Calculated properties

HSE06+D3(BJ) gives Al$_{5}$H$_{9}$ [I4mm] an onset of strong absorption (10 per μm) of 3.552 eV, a reflectance at 589 nm of 12.76 %, a refractive index at 589 nm of 2.111, an extinction coefficient at 589 nm of 0.000, a refractive index at 193 nm of 1.744 and an extinction coefficient at 193 nm of 0.983.

HSE06+D3 gives CdMgO$_{4}$Pb$_{2}$ [Pmm2] (remark: doubtful: it relaxed to a cell whose proportions differ from the given one's by over 8%) an onset of strong absorption (10 per μm) of 2.961 eV, a reflectance at 589 nm of 14.66 %, a refractive index at 589 nm of 2.241, an extinction coefficient at 589 nm of 0.000, a refractive index at 193 nm of 2.107 and an extinction coefficient at 193 nm of 1.019.

r2SCAN meta-GGA gives CsRbK2Sr4Bi4 [I4mm] (+1.6% biaxial strain in the (001) plane) an onset of strong absorption (10 per μm) of 2.010 eV, a reflectance at 589 nm of 29.73 %, a refractive index at 589 nm of 3.290, an extinction coefficient at 589 nm of 0.568, a refractive index at 193 nm of 0.891 and an extinction coefficient at 193 nm of 1.177.

OFR2 gives Ba$_{2}$MgO$_{6}$Se [Fm$\bar{3}$m] (ε$_{biax}$ = +2.4% in the (001) plane) an onset of strong absorption (10 per μm) of 5.416 eV, a reflectance at 589 nm of 14.46 %, a refractive index at 589 nm of 2.199, an extinction coefficient at 589 nm of 0.222, a refractive index at 193 nm of 2.422 and an extinction coefficient at 193 nm of 0.396.

mBJ predicts that Y2SiCrO8 [I-4] has an onset of strong absorption (10 per μm) of 2.246 eV, a reflectance at 589 nm of 19.49 %, a refractive index at 589 nm of 2.520, an extinction coefficient at 589 nm of 0.359, a refractive index at 193 nm of 2.188 and an extinction coefficient at 193 nm of 0.740.

MN15 gives BeCd$_{2}$HgS$_{4}$ [I$\bar{4}$2m] an onset of strong absorption (10 per μm) of 4.382 eV, a reflectance at 589 nm of 15.39 %, a refractive index at 589 nm of 2.291, an extinction coefficient at 589 nm of 0.000, a refractive index at 193 nm of 2.519 and an extinction coefficient at 193 nm of 0.811.

r2SCAN meta-GGA predicts that Cl$_{6}$Rb$_{2}$Re [Fm$\bar{3}$m] (with the lattice vectors of K$_{2}$ReCl$_{6}$) has an onset of strong absorption (10 per μm) of 3.437 eV, a reflectance at 589 nm of 11.32 %, a refractive index at 589 nm of 2.014, an extinction coefficient at 589 nm of 0.000, a refractive index at 193 nm of 1.780 and an extinction coefficient at 193 nm of 0.446.

HSE06 hybrid DFT predicts that O$_{6}$SnV$_{2}$ [C2/c] has an onset of strong absorption (10 per μm) of 1.165 eV, a reflectance at 589 nm of 30.06 %, a refractive index at 589 nm of 2.927, an extinction coefficient at 589 nm of 1.148, a refractive index at 193 nm of 2.050 and an extinction coefficient at 193 nm of 1.290.

HSE06+D3(BJ) predicts that Br$_{7}$STa$_{3}$ [Cm] (-1.5% axial strain in the [010] direction) has an onset of strong absorption (10 per μm) of 1.719 eV, a reflectance at 589 nm of 14.59 %, a refractive index at 589 nm of 2.212, an extinction coefficient at 589 nm of 0.205, a refractive index at 193 nm of 2.408 and an extinction coefficient at 193 nm of 0.814.

HSE06 hybrid DFT predicts that Y$_{2}$Se$_{3}$ (yttrium(III) selenide) [P$\bar{3}$m1] (+1.5% [1$\bar{1}$00]/[0001] shear strain) has an onset of strong absorption (10 per μm) of 2.766 eV, a reflectance at 589 nm of 27.83 %, a refractive index at 589 nm of 3.233, an extinction coefficient at 589 nm of 0.001, a refractive index at 193 nm of 2.079 and an extinction coefficient at 193 nm of 2.211.

r2SCAN+rVV10 predicts that Cl$_{2}$HgO$_{2}$Pb$_{2}$ [C2/m] has an onset of strong absorption (10 per μm) of 3.511 eV, a reflectance at 589 nm of 17.04 %, a refractive index at 589 nm of 2.406, an extinction coefficient at 589 nm of 0.000, a refractive index at 193 nm of 2.223 and an extinction coefficient at 193 nm of 1.228.

r2SCAN meta-GGA predicts that CuPt-ordered As$_{2}$GaIn has an onset of strong absorption (10 per μm) of 1.821 eV, a reflectance at 589 nm of 40.32 %, a refractive index at 589 nm of 4.188, an extinction coefficient at 589 nm of 1.074, a refractive index at 193 nm of 1.222 and an extinction coefficient at 193 nm of 2.562.